Calculated properties

formula	symmetry	system	theory	result
chalcopyrite copper aluminum sulfide (2 1 1) surface	I-42d, #122	-	r²SCAN+rVV10	surface energy 0.94 J/m2
Ta2Hg2O7	Fd-3m, #227	-	r²SCANh	formation energy -2.16 eV/atom
Ti12Ga4Sn3C8	R3m	-	DFT-PBEsol	formation energy -0.69 eV/atom
AlGa2Hf	P4/mmm, #123	-	DFT-r2SCAN	magnetic moment 0.00 μB/atom
GaNbTi3Ge7 (1 3 0) surface	C2, #5	-	DFT-r2SCAN	surface energy 1.42 J/m2
CsNi3In4	R-3m	-	r²SCAN+rVV10	formation energy -0.21 eV/atom
K4Ge3Si20	Pm-3n, #223	-	DFT-r2SCAN	bulk modulus 75 GPa
V24Sc6C25	P1, #1	-	DFT-r2SCAN	shear modulus 162 GPa; Young's modulus 390 GPa
CuPt5RuNi5	Pmmm, #47	-	DFT-r2SCAN	shear modulus 88 GPa; Young's modulus 235 GPa
HfPt3Ag2Se6	Cm, #8	-	DFT-r2SCAN	density 9.46 g/cm³; energy above competing phases 25 meV/atom; cohesive energy 4.32 eV/atom; states at Fermi level 0.01 per eV per atom
Sc4Sb3Te	Cmmm, #65	interstitial hydrogen atom	r²SCAN+rVV10	binding energy of one added H atom -0.77 eV; volume that one added H atom takes up 4.4 Å³; change of the cell's net moment with one H atom added 0.00 μB
Sn5As6	P-3m1, #164	-	DFT-r2SCAN	magnetic moment 0.00 μB/atom
VCs2Se3	C2/m, #12	-	DFT-HSE06	theoretical least direct gap 2.32 eV; theoretical band gap with spin-orbit coupling 2.28 eV
CsNi3S4	P6/mmm	-	DFT-r2SCAN	largest atomic moment 0.26 μB; magnetisation 0.00 T; size of the spin polarisation at Fermi level 0.00 %; lead of parallel spins over the best other order -5 meV per magnetic atom
Cu2BeSiSe4	I-4	-	DFT-HSE06	theoretical band gap 2.44 eV
GaIrGe	R-3m, #166	-	DFT-PBEsol	density 10.88 g/cm³; energy above competing phases 140 meV/atom; states at Fermi level 0.55 per eV per atom